* PbTi2HfO6 in P4/mmm: SevenNet-0 (machine-learned potential) (remark: without LO-TO splitting) highest zone-center phonon 762 cm-1